Compound; Symmetry; Theory; Remark; Result
LiBeSb; F-43m, #216; r2SCAN; -; "maximum eigenvalue of the hole effective-mass tensor 0.24 m₀; separation ΔE between the top valence band and the next lower band at the hole band edge 0.00 eV; minimum interband spacing to the next-higher band over near-edge electron states 0.90 eV; smallest separation ΔE_min to the next band for near-edge hole states 0.00 eV"
Bi2ZnO4; I222, #23; r2SCAN; or more; maximum eigenvalue of the hole effective-mass tensor 50 m₀
Zr3I2Br4; Cm, #8; r2SCAN; -; "maximum eigenvalue of the hole effective-mass tensor 18.79 m₀; valence-band DOS effective mass 1.81 m₀; separation ΔE between the top valence band and the next lower band at the hole band edge 0.03 eV; smallest separation ΔE_min to the next band for near-edge hole states 0.00 eV"
HgAu2I4; C222; r²SCAN+rVV10; -; "maximum eigenvalue of the hole effective-mass tensor 4.66 m₀; separation ΔE between the top valence band and the next lower band at the hole band edge 0.67 eV; minimum interband spacing to the next-higher band over near-edge electron states 1.69 eV; smallest separation ΔE_min to the next band for near-edge hole states 0.60 eV; max(m_e*, m_h*) over all directions 4.66 m₀; heavier of the conduction- and valence-band DOS masses 0.74 m₀"
MgZn(OH)4; P-3m1, #164; r²SCAN+rVV10; or more; maximum eigenvalue of the hole effective-mass tensor 50 m₀
Li2MgZnSb2; I-42d, #122; r2SCAN; -; "maximum eigenvalue of the hole effective-mass tensor 0.38 m₀; separation ΔE between the top valence band and the next lower band at the hole band edge 0.00 eV; minimum interband spacing to the next-higher band over near-edge electron states 0.00 eV; smallest separation ΔE_min to the next band for near-edge hole states 0.00 eV; largest r²SCAN effective mass of either carrier type along any direction 0.39 m₀"
TlSbS2 (thallium antimony sulfide); R3, #146; r²SCAN+rVV10; -; "maximum eigenvalue of the hole effective-mass tensor 0.62 m₀; separation ΔE between the top valence band and the next lower band at the hole band edge 0.12 eV; minimum interband spacing to the next-higher band over near-edge electron states 0.01 eV; smallest separation ΔE_min to the next band for near-edge hole states 0.04 eV; max(m_e*, m_h*) over all directions 0.62 m₀"
SnO (tin monoxide); P2_1/c, #14; r2SCAN; -; "maximum eigenvalue of the hole effective-mass tensor 1.59 m₀; separation ΔE between the top valence band and the next lower band at the hole band edge 1.42 eV; minimum interband spacing to the next-higher band over near-edge electron states 0.90 eV; smallest separation ΔE_min to the next band for near-edge hole states 1.01 eV; minimum in-plane m_e* (r2SCAN) 0.34 m₀; in-plane electron effective mass anisotropy m*_max/m*_min (r2SCAN) 1.9"
RaBaSn2O6; P4/mmm, #123; r2SCAN; -; "maximum eigenvalue of the hole effective-mass tensor 2.05 m₀; separation ΔE between the top valence band and the next lower band at the hole band edge 0.00 eV; minimum interband spacing to the next-higher band over near-edge electron states 3.85 eV; smallest separation ΔE_min to the next band for near-edge hole states 0.00 eV; splitting between the spin-up and spin-down conduction band minima 0.00 eV; absolute VBM offset between spin channels 0.00 eV"
Co2O3 (cobaltic oxide); R-3c, #167; r2SCAN; -; "maximum eigenvalue of the hole effective-mass tensor 11.93 m₀; separation ΔE between the top valence band and the next lower band at the hole band edge 0.22 eV; minimum interband spacing to the next-higher band over near-edge electron states 0.14 eV; smallest separation ΔE_min to the next band for near-edge hole states 0.13 eV"
Zn2HfTiN4; I-4, #82; r2SCAN; -; "maximum eigenvalue of the hole effective-mass tensor 1.70 m₀; separation ΔE between the top valence band and the next lower band at the hole band edge 0.48 eV; minimum interband spacing to the next-higher band over near-edge electron states 0.83 eV; smallest separation ΔE_min to the next band for near-edge hole states 0.17 eV; average effective mass of the heavier carrier 1.34 m₀; heavier-to-lighter carrier mean effective mass ratio 1.76"
LiTaN2; R-3m, #166; r²SCAN+rVV10; -; "maximum eigenvalue of the hole effective-mass tensor 0.88 m₀; separation ΔE between the top valence band and the next lower band at the hole band edge 1.37 eV; minimum interband spacing to the next-higher band over near-edge electron states 3.18 eV; smallest separation ΔE_min to the next band for near-edge hole states 0.00 eV; limited electron density-of-states effective mass 1.43 m₀"